crystal, system, theory, remark, result
reaction PhEt* + O* → cyclo[C(CH2CH2)CHCHCHCHCH]* + OH* on Ru(10-15), PhEt: ethylbenzene, harmonic transition-state theory on rev-vdW-DF2, this method missed its lab check on barriers, "log10(kf/s⁻¹) at 200 °C, per site at unit coverages -3.0; log10(kf/s⁻¹) at 300 °C, per site at unit coverages -0.4; log10(kf/s⁻¹) at 400 °C, per site at unit coverages 1.5; log10 of the reverse rate constant in s⁻¹ at 300 °C, per site at unit coverages 0.2"
splitting of surface-bound HCOOH into surface-bound HCOO and H on the molybdenum (110) surface already carrying 2.3 cyclopentadienyl ligands per square nanometer, 1.75 nm² cell, harmonic transition-state theory on r2SCAN+rVV10//rev-vdW-DF2, the same calculation in rev-vdW-DF2 missed its lab check on clean surfaces' barriers, "log10(kf/s⁻¹) at 200 °C 9.2; log10(kf/s⁻¹) at 300 °C 9.9; log10(kf/s⁻¹) at 400 °C 10.3; log10 of the reverse rate constant in s⁻¹ at 300 °C, per site at unit coverages -3.1"